Simulation summary

Within HSE06, PbSn₃Se₄ (Cmmm) is found to have a mean atomic volume of 27.8 Å³ per atom. Sn₃C₅ (P4̄3m) was studied in MS1, where its mean atomic volume equals 13.0 Å³ per atom. Ta2PdRu5Si4 (I4/mmm) was studied in PBEsol, where its mean atomic volume equals 13.6 Å³ per atom. Within PET-OMAD-S (machine-learned potential), TiPtGe (P6₃/mmc) is found to have a mean atomic volume of 15.0 Å³ per atom.